DFT results

3C-SiC (space group F-43m) doped with 1.5×10²¹ cm⁻³ Se occupying 3.12% of the C sites (periodic array of neutral dopants, at the undoped r2SCAN lattice, no spin-orbit coupling) was studied in r²SCAN (remark: not checked against measurements), where its shift of the lowest split CBM level upon doping equals -0.650 eV, its unfolded spectral weight of the lowest component of the split conduction band minimum equals 32 %, its energy of the second-lowest split conduction-band-edge level in the doped crystal relative to the undoped edge equals 0.033 eV and its spectral weight of the second-lowest CBM-derived level equals 66 %.